{"formula": "bare monoclinic ZrO2(-111)", "case": "ligand transfer O* + CCl4 → O-CCl3* + Cl*, which hands Cl to a top Zr atom (originally bonded to 6 O), 1.33 nm² cell", "xc": "r²SCAN+rVV10", "remark": "the ligand ends on another atom", "Cl-Zr distance in the product between the atoms that were meant to bond [Å]": 3.21, "length of the newly formed C-O bond in the product [Å]": 1.27}